Computed values

compound & system & functional & remark & result \\
\hline
Cl substituting for Si at the metastable form of the coincidence interface of Si-terminated NiSi2(111) with O-terminated α-quartz SiO2(0001) & 1 solute per 0.88 nm², 7:4 surface unit cell match, twist angle 19.1°, SiO$_{2}$ strain 2.4% and 2.4% & DFT (r2SCAN) & not checked against measurements; an idealized interface, with no sites tried inside the SiO2; the partner has distorted; the clean interface may be only metastable; the conductor would break within itself first; the fracture surfaces are metastable; the bare oxygen-rich face may have a lower form & free-surface segregation energy from a substitutional site in bulk NiSi2 (negative if bound) (solute on the NiSi2 fracture surface) -5.21 eV \\
Si substituting for Ni at the coincidence interface of Si-terminated NiSi2(111) with Si-terminated 3C-SiC(111) & interface area per antisite atom 1.13 nm², commensurate at 9:13 surface cells, 13.9° twist, SiC strains 2.9% / 2.9% & DFT (r2SCAN) & not checked against measurements; an idealized interface, with no sites tried inside the SiC; the conductor would break within itself first; includes a transfer of charge that parted faces wouldn't have & free-surface segregation energy from a substitutional site in bulk NiSi2 (negative if bound) (antisite atom on the SiC fracture surface) -1.44 eV \\
Si substituting for Ni at the coincidence interface of Si-terminated NiSi2(111) with Ta-terminated WC-type TaN(0001) & interface area per antisite atom 0.88 nm², commensurate at 7:12 surface cells, 10.9° twist, TaN strains -1% / -1% & DFT (r2SCAN) & not checked against measurements; an idealized interface, with no sites tried inside the TaN; the host has moments that may be an artifact; the conductor would break within itself first & free-surface segregation energy from a substitutional site in bulk NiSi2 (negative if bound) (antisite atom on the NiSi2 fracture surface) -0.97 eV \\
S substituting for Si at the metastable form of the coincidence interface of Si-terminated NiSi2(111) with N-terminated TiN(111) & 1 solute per 0.88 nm², 7:12 surface unit cell match, twist angle 10.9°, TiN strain -2.8% and -2.8% & DFT (r2SCAN) & not checked against measurements; an idealized interface, with no sites tried inside the TiN; the clean interface may be only metastable; the conductor would break within itself first; the fracture surfaces are metastable & free-surface segregation energy from a substitutional site in bulk NiSi2 (negative if bound) (solute on the NiSi2 fracture surface) -3.05 eV \\